First-principles data

At the GGA-PBE level, magnesium zinc oxide (MgZnO₂) [#156] shows a mean atomic volume of 12.3 Å3/atom.
At the optB88-vdW level, C54 TiGe₂ [#70] (remark: doubtful: it includes the strain energy of another functional's geometry) shows a formation energy of -0.32 eV per atom.
According to GGA-PBEsol, Ge₃Sn(101̄0) [#164] (3.6 Å thick hydrogen-passivated film) has a surface energy referenced to the bulk and molecular H₂ of 0.308 J/m2.
According to HSEsol, Hg₅SeTe₄ [#8] has a theoretical energy band gap of 0.00 eV.
According to r²SCAN, a nitrogen-for-carbon substitution (site 3 of 3) in hafnium carbide (Hf₈C₅) [#166] (1-in-10 replacement) has a substitutional energy of -1.91 eV.
At the GGA-PBEsol level, a niobium-for-tantalum substitution in trirutile-type MgTa₂O₆ (1-in-8 replacement) (remark: doubtful) shows a substitutional energy of 0.61 eV.
At the r²SCAN level, the (010) surface of CrTiHfN3 [Imm2] (6.5 Å film) shows a γ_surf of 1.38 J/m2.
According to GGA-PBEsol, InGaNAs(112̄0) [#156] (3.8 Å thick film) has a mean nearest-neighbour (NN) spacing of 2.030 Å, an extent of the slab's atomic coordinates along the surface normal of 2.967 Å and a minimum nearest-neighbour distance of 1.834 Å.